Simulation summary

LaMg3Pd2 (#12) by r²SCAN -> mean Bader basin volume (La) 25.0 Å³, mean Bader basin volume (Mg) 8.7 Å³, mean Bader basin volume (Pd) 40.6 Å³
K2NaInBr4 (#10) by r²SCAN+rVV10 -> mean Bader basin volume (K) 21.7 Å³, mean Bader basin volume (Na) 10.6 Å³, mean Bader basin volume (In) 30.8 Å³, mean Bader basin volume (Br) 44.8 Å³
CH6BeBr3P (#7) by r²SCAN+rVV10 -> mean Bader basin volume (Be) 2.2 Å³, mean Bader basin volume (C) 13.0 Å³, mean Bader basin volume (P) 8.2 Å³, mean Bader basin volume (H) 7.5 Å³, mean Bader basin volume (Br) 38.7 Å³
Tl4PuO5 (I4/m) by r²SCAN+U -> mean Bader basin volume (Tl) 27.3 Å³, mean Bader basin volume (Pu) 13.7 Å³, mean Bader basin volume (O) 13.9 Å³
Ba2CaCuSb2F14 (#15) by r²SCAN+U -> mean Bader basin volume (Ba) 24.6 Å³, mean Bader basin volume (Ca) 11.7 Å³, mean Bader basin volume (Cu) 10.2 Å³, mean Bader basin volume (Sb) 16.5 Å³, mean Bader basin volume (F) 14.6 Å³
K5Pu3O12 (P-62m) by r²SCAN+U -> mean Bader basin volume (K) 18.8 Å³, mean Bader basin volume (Pu) 14.5 Å³, mean Bader basin volume (O) 16.2 Å³
Ca4Au3 (R-3m) by r²SCAN -> mean Bader basin volume (Ca) 15.6 Å³, mean Bader basin volume (Au) 41.2 Å³
SrCuF5 (#15) by r²SCAN -> mean Bader basin volume (Sr) 16.8 Å³, mean Bader basin volume (Cu) 7.0 Å³, mean Bader basin volume (F) 16.2 Å³
Li2Pb9(P4O13)2(P2O7)2 (#2) by r²SCAN -> mean Bader basin volume (Li) 3.2 Å³, mean Bader basin volume (Pb) 21.6 Å³, mean Bader basin volume (P) 2.9 Å³, mean Bader basin volume (O) 15.6 Å³
CsH2AsO4 (Fdd2) by r²SCAN -> mean Bader basin volume (Cs) 37.5 Å³, mean Bader basin volume (H) 1.3 Å³, mean Bader basin volume (As) 8.4 Å³, mean Bader basin volume (O) 18.8 Å³
SmRh (Pm-3m) by r²SCAN -> mean Bader basin volume (Sm) 17.6 Å³, mean Bader basin volume (Rh) 24.4 Å³
Rb2Pd3S4 (#69) by r²SCAN -> mean Bader basin volume (Rb) 28.5 Å³, mean Bader basin volume (Pd) 19.4 Å³, mean Bader basin volume (S) 27.4 Å³
SrMg2Cu9 (#194) by r²SCAN -> mean Bader basin volume (Sr) 16.5 Å³, mean Bader basin volume (Mg) 6.6 Å³, mean Bader basin volume (Cu) 16.4 Å³
LaZrSn (#129) by r²SCAN -> mean Bader basin volume (La) 27.2 Å³, mean Bader basin volume (Zr) 22.0 Å³, mean Bader basin volume (Sn) 39.0 Å³
C16H10O6 (#14) by r²SCAN+rVV10 -> mean Bader basin volume (C) 9.4 Å³, mean Bader basin volume (H) 5.4 Å³, mean Bader basin volume (O) 16.2 Å³
Fe3GeTe2 (#194) by r²SCAN+rVV10 -> mean Bader basin volume (Fe) 11.4 Å³, mean Bader basin volume (Ge) 15.3 Å³, mean Bader basin volume (Te) 33.5 Å³